MoTiZn2 (P4/mmm) was studied in r2SCAN, where its NN Ti–Mo separation equals 2.65 Å and its distance between nearest zinc atoms equals 2.65 Å.

Within r2SCAN+rVV10, Cl8Cs2Hg3 (C2/m) is found to have a NN Hg–Cl separation of 2.34 Å and a NN Cs–Cl separation of 3.42 Å.

C3Ga3Nb4W2 (C2/c) was studied in r2SCAN, where its NN W–C separation equals 2.10 Å, its NN Nb–C separation equals 2.18 Å and its NN W–Ga separation equals 2.75 Å.

In6O12Sb (R-3) was studied in r2SCAN, where its NN Sb–O separation equals 1.99 Å and its NN In–O separation equals 2.10 Å.